zinc-blende InAs (#216), point defect Sc_In, in the growth that favours it most by r²SCAN+rVV10 with HSE06 band edges → ΔHf (EF = E_VBM + Eg/2) 1.26 eV
monoclinic wolframite-type CuWO4, Cu_W + W_Cu antisite pair, charge: 0 by DFT (r2SCAN) → defect formation energy E_form of a closely spaced antisite pair 3.13 eV